Simulation summary

PBEsol on rescaled r2SCAN geometries predicts that the Mn-Ti pair (Mn on Al's site and Ti on Al's site) in aluminum (space group #225) (supercell size: 108 sites) (remark: not checked against measurements; may not be converged with the k-mesh; only an order of magnitude, with no vibrational entropy) has a log₁₀ K_eq for the pairing reaction X + Y ⇌ XY at 100 °C (dilute limit, concentrations normalized per host atom) of 2.3 and a log₁₀ K_eq for the pairing reaction X + Y ⇌ XY at 400 °C (dilute limit, concentrations normalized per host atom) of 1.9. r2SCAN predicts that the Mn-C pair (Mn on Co's site and interstitial C) in cobalt (space group #225) (supercell size: 108 sites) (remark: not checked against measurements; r2SCAN overstates cobalt's moment; only an order of magnitude, with no vibrational entropy) has a log₁₀ K_eq for the pairing reaction X + Y ⇌ XY at 100 °C (dilute limit, concentrations normalized per host atom) of 4.0 and a log₁₀ K_eq for the pairing reaction X + Y ⇌ XY at 400 °C (dilute limit, concentrations normalized per host atom) of 2.6.